crystal	space group	functional	colour CIELAB (L*)	colour CIELAB (a*)	colour CIELAB (b*)	colour CIELAB (C*)
Ti₆VTe₂	P-62m	r²SCAN	77	3	0.00	3